First-principles data

Task: estimate the PBEsol result for an orthorhombic K2TlBr3(001) slab in Immm, no. 71 (13.9 Å thick film).
Answer: ionisation energy 4.85 eV

Task: estimate the r2SCAN result for hexagonal LaAg3Zn2 in P63/mmc, no. 194.
Answer: a-axis lattice constant 4.564 Å, lattice parameter c 13.49 Å, crystallographic density Dx 8.098 g/cm3, mean distance to the closest neighbouring atom 2.791 Å and min. internuclear distance 2.642 Å